crystal; symmetry; system; method; work function [eV]
HfCoNiIn; F-43m; (110) surface, 8.7 Å film; AM05; 3.90